DFT results

We ran transition-state theory on rev-vdW-DF2//r2SCAN+rVV10 on the reaction MoOCl3* + H2 → MoHOCl2* + HCl on AlN(0001) with its topmost Al atoms 75% NH2-capped and 25% NH3-capped, following MoOCl4 chemisorption via N-H* + MoOCl4 → N-MoOCl3* + HCl (1.00 nm² surface unit cell, gas-phase pressure of 10 Pa) (remark: not checked against measurements; the polar slab has an unscreened field; the precursor's own reaction is doubtful; the reference surface relaxed to a lower form) and found that its log10 of the net rate per site in s⁻¹ at 150 °C, for this reaction in the absence of competing ones is -10.4, its log10 of the net rate per site in s⁻¹ at 250 °C, for this reaction in the absence of competing ones is -7.4, its log10 of the net rate per site in s⁻¹ at 350 °C, for this reaction in the absence of competing ones is -5.4 and its log10 of the net rate per site in s⁻¹ at 450 °C, for this reaction in the absence of competing ones is -4.0.
We ran transition-state theory on r2SCAN+rVV10 on the reaction O-H* + Ru(cymene)(chd) → O-Ru(chd)(cymene·H)* (Ru(cymene)(chd) = (1,3-cyclohexadiene)(p-cymene)ruthenium) at a full inhibitor layer of bis(dimethylamino)dimethylsilane (bound by SiMe2(NMe2)2 + H* → SiC4H12N* + C2H7N; 2.1 per nm²) on a-SiO2 with an OH site density of 4.1 sites/nm² (1.45 nm² surface unit cell, gas-phase pressure of 10 Pa) (remark: not checked against measurements; from a constrained structure, not a true saddle; one patch of a glass that a learned potential made; the product can fall back, so it assumes a further step that takes 1 s; the slab has a lower form; with estimated vibrations) and found that its log10 of the net rate per site in s⁻¹ at 150 °C, for this reaction in the absence of competing ones is -29.1, its log10 of the net rate per site in s⁻¹ at 250 °C, for this reaction in the absence of competing ones is -26.7 and its log10 of the net rate per site in s⁻¹ at 350 °C, for this reaction in the absence of competing ones is -25.0.
When the reaction Mo(C6H6)2 → C12H11Mo* + H* (by C-H scission) at a full inhibitor layer of acetic acid (bound by AcOH → C2H3O* + O* + ½ H2; 3.9 per nm²), less one molecule per cell, on clean Mo(110) (1.54 nm² surface unit cell, gas-phase pressure of 10 Pa) is calculated with transition-state theory on r2SCAN+rVV10 (remark: not checked against measurements; a spectator ligand has slipped on or left its metal; a structure isn't fully relaxed; an unconfirmed saddle; assumes that the H is carried off; the inhibitors move aside, over an unknown barrier; with estimated vibrations), the log10 of the net rate per site in s⁻¹ at 150 °C, for this reaction in the absence of competing ones is 4.2, the log10 of the net rate per site in s⁻¹ at 250 °C, for this reaction in the absence of competing ones is 4.2 and the log10 of the net rate per site in s⁻¹ at 350 °C, for this reaction in the absence of competing ones is 4.1.
When the reaction HfCl4 → HfCl3* + Cl* at a full inhibitor layer of trimethoxy(phenyl)silane (bound by SiPh(OMe)3 → SiC9H13O3* + ½ H2; 1.3 per nm²) on clean W(110) (1.48 nm² surface unit cell, gas-phase pressure of 10 Pa) is calculated with transition-state theory on rev-vdW-DF2//r2SCAN+rVV10 (remark: not checked against measurements; with estimated vibrations), the log10 of the net rate per site in s⁻¹ at 150 °C, for this reaction in the absence of competing ones is 4.2, the log10 of the net rate per site in s⁻¹ at 250 °C, for this reaction in the absence of competing ones is 4.1 and the log10 of the net rate per site in s⁻¹ at 350 °C, for this reaction in the absence of competing ones is 2.9.
We ran transition-state theory on r2SCAN+rVV10 on the reaction Ge-H* + SiHCl3 → Ge-SiHCl2* + HCl on Si0.5Ge0.5(100)-(2×1) with the dangling bond of each dimer atom saturated by one H (1.22 nm² surface unit cell, gas-phase pressure of 10 Pa) (remark: this method missed its lab check on sticking probabilities; an upper limit; one random arrangement of the alloy; other bonds change too; with estimated vibrations) and found that its log10 of the net rate per site in s⁻¹ at 150 °C, for this reaction in the absence of competing ones is -17.0, its log10 of the net rate per site in s⁻¹ at 250 °C, for this reaction in the absence of competing ones is -13.7, its log10 of the net rate per site in s⁻¹ at 350 °C, for this reaction in the absence of competing ones is -11.4 and its log10 of the net rate per site in s⁻¹ at 450 °C, for this reaction in the absence of competing ones is -9.7.
We ran transition-state theory on r2SCAN+rVV10 on the reaction Ru(tmm)(CO)3 → Ru(tmm)(CO)2* + CO* (Ru(tmm)(CO)3 = tricarbonyl(trimethylenemethane)ruthenium) at a full inhibitor layer of benzenethiol (bound by PhSH → C6H5* + S* + ½ H2; 1.9 per nm²), less one molecule per cell, on clean Ru(0001) (1.57 nm² surface unit cell, gas-phase pressure of 10 Pa) (remark: not checked against measurements; from a constrained structure, not a true saddle; the product can fall back, so it assumes a further step that takes 1 s; with estimated vibrations) and found that its log10 of the net rate per site in s⁻¹ at 150 °C, for this reaction in the absence of competing ones is 0.6, its log10 of the net rate per site in s⁻¹ at 250 °C, for this reaction in the absence of competing ones is 0.5 and its log10 of the net rate per site in s⁻¹ at 350 °C, for this reaction in the absence of competing ones is 0.4.
When the reaction [C6H6N]* + Mo(CO)6 → [C6H6N]Mo(CO)5* + CO at a full inhibitor layer of aniline (bound by aniline + OH* → C6H6N* + H2O; 4.5 per nm²), less one molecule per cell, on a-Al2O3 with an OH site density of 7.2 sites/nm² (1.11 nm² surface unit cell, gas-phase pressure of 10 Pa) is calculated with transition-state theory on optB88-vdW//r2SCAN+rVV10 (remark: not checked against measurements; one patch of a glass that a learned potential made; the slab has a lower form; with estimated vibrations), the log10 of the net rate per site in s⁻¹ at 150 °C, for this reaction in the absence of competing ones is -14.1, the log10 of the net rate per site in s⁻¹ at 250 °C, for this reaction in the absence of competing ones is -11.4 and the log10 of the net rate per site in s⁻¹ at 350 °C, for this reaction in the absence of competing ones is -9.6.
We ran transition-state theory on optB88-vdW//r2SCAN+rVV10 on the reaction Mo(NMe2)4 → Mo(NMe2)3* + NMe2* (Mo(NMe2)4 = tetrakis(dimethylamido)molybdenum) on clean C54-TiSi2(001) (1.57 nm² surface unit cell, gas-phase pressure of 10 Pa) (remark: r2SCAN+rVV10 missed its lab check on sticking probabilities; a structure isn't fully relaxed; its electronic state is in doubt; other bonds change too; the product can fall back, so it assumes a further step that takes 1 s; the slab has a lower form; with estimated vibrations) and found that its log10 of the net rate per site in s⁻¹ at 150 °C, for this reaction in the absence of competing ones is -4.2, its log10 of the net rate per site in s⁻¹ at 250 °C, for this reaction in the absence of competing ones is -3.6, its log10 of the net rate per site in s⁻¹ at 350 °C, for this reaction in the absence of competing ones is -3.2 and its log10 of the net rate per site in s⁻¹ at 450 °C, for this reaction in the absence of competing ones is -2.9.
We ran transition-state theory on optB88-vdW//r2SCAN+rVV10 on the reaction BuPO3H2 → O2P(OH)Bu* + H* (by O-H scission; BuPO3H2 = butylphosphonic acid) on hydroxylated m-ZrO2(-111) slab carrying 4.5 bridging OH per nm² (1.33 nm² surface unit cell, gas-phase pressure of 10 Pa) (remark: r2SCAN+rVV10 missed its lab check on sticking probabilities; a lower path may exist; includes a rearrangement of the surface; the product can fall back, so it assumes a further step that takes 1 s; the product is barely a minimum) and found that its log10 of the net rate per site in s⁻¹ at 150 °C, for this reaction in the absence of competing ones is -0.1, its log10 of the net rate per site in s⁻¹ at 250 °C, for this reaction in the absence of competing ones is 0.0, its log10 of the net rate per site in s⁻¹ at 350 °C, for this reaction in the absence of competing ones is 0.0 and its log10 of the net rate per site in s⁻¹ at 450 °C, for this reaction in the absence of competing ones is -0.1.
We ran transition-state theory on r2SCAN+rVV10 on the reaction N-H* + MoO2Cl2 → N-MoO2Cl* + HCl at a full inhibitor layer of benzoic acid (bound by PhCOOH + NH2* → C7H5O2* + NH3; 4.3 per nm²) on amorphous Si3N4 with 4.3 NH2 and 4.3 NH per nm² (1.16 nm² cell, gas at 10 Pa) (remark: not checked against measurements; an unconfirmed saddle; its edge-sharing tetrahedra may be unusually reactive; one patch of a glass that a learned potential made; the slab has a lower form; with estimated vibrations) and found that its log10 of the net rate per site in s⁻¹ at 250 °C, for this reaction in the absence of competing ones is -19.4, its log10 of the net rate per site in s⁻¹ at 400 °C, for this reaction in the absence of competing ones is -15.2 and its log10 of the net rate per site in s⁻¹ at 550 °C, for this reaction in the absence of competing ones is -12.4.
We ran transition-state theory on HSE06-D3(BJ)//r2SCAN+rVV10 on the reaction Ru(tmm)(CO)3 → Ru(tmm)(CO)2* + CO (Ru(tmm)(CO)3 = tricarbonyl(trimethylenemethane)ruthenium) at a full inhibitor layer of 3-hexyne (bound by hexyne + H* → C6H11*; 2.5 per nm²) on a-HfO2 with an OH site density of 6.7 sites/nm² (1.19 nm² surface unit cell, gas-phase pressure of 10 Pa) (remark: not checked against measurements; a higher saddle may lie on the way; from a constrained structure, not a true saddle; one patch of a glass that a learned potential made; the separated products may be too high; with estimated vibrations) and found that its log10 of the net rate per site in s⁻¹ at 150 °C, for this reaction in the absence of competing ones is -38.3, its log10 of the net rate per site in s⁻¹ at 250 °C, for this reaction in the absence of competing ones is -31.1 and its log10 of the net rate per site in s⁻¹ at 350 °C, for this reaction in the absence of competing ones is -26.1.
When the reaction [CH3S]* + Ru(tmm)(CO)3 → [CH3S]Ru(tmm)(CO)2* + CO (Ru(tmm)(CO)3 = tricarbonyl(trimethylenemethane)ruthenium) at a full inhibitor layer of methanethiol (bound by MeSH → CH3S* + ½ H2; 6.2 per nm²) on bare TiN(100) (1.78 nm² cell, gas at 10 Pa) is calculated with transition-state theory on optB88-vdW//r2SCAN+rVV10 (remark: not checked against measurements; an unconfirmed saddle; its electronic state is in doubt; with estimated vibrations), the log10 of the net rate per site in s⁻¹ at 150 °C, for this reaction in the absence of competing ones is -17.6, the log10 of the net rate per site in s⁻¹ at 250 °C, for this reaction in the absence of competing ones is -14.7 and the log10 of the net rate per site in s⁻¹ at 350 °C, for this reaction in the absence of competing ones is -12.7.